crystal & space group & method & elastic shear modulus [GPa] & Young's modulus of elasticity [GPa] & Poisson ratio (ν) & calculated density [g cm⁻³] & B [GPa] & elastic anisotropy index Aᵁ & experimental value \\
\hline
AlBa₃GaSi₂ & Imm2, no. 44 & r²SCAN & 23.9 & 59.2 & 0.24 & 4.31 & 37.5 & 0.68 & - \\
Na2CuSi4O10 & P-1 & r²SCAN & 37.5 & 92.5 & 0.23 & 2.97 & 47.3 & 1.8 & density = 2.9 g/cm³ (litidionite type, triclinic, single crystal) \\
AsGaY₂ & Cmcm, no. 63 & r²SCAN & 49.3 & 121 & 0.23 & 5.46 & 74.7 & 0.34 & - \\
AlMg₁₁Sr & C2/m, no. 12 & r²SCAN & 27.2 & 65.9 & 0.21 & 2.03 & 38.1 & 0.17 & - \\
MgSb₂Y & P4/nmm, no. 129 & r2SCAN+rVV10 & 34.3 & 86.2 & 0.26 & 5.79 & 59.3 & 0.15 & - \\
Al₆MgRu₅ & Immm, no. 71 & r²SCAN & 111 & 278 & 0.25 & 6.98 & 186 & 0.12 & - \\
Ag₂CdI₄ (silver tetraiodocadmate) & I4̄2m, no. 121 & r2SCAN+rVV10 & 5.2 & 14.2 & 0.37 & 5.41 & 18.1 & 1.5 & - \\
Al₅Ba₃SnSr₂ & P6̄m2, no. 187 & r²SCAN & 20.1 & 50.5 & 0.26 & 4.07 & 34.4 & 0.01 & - \\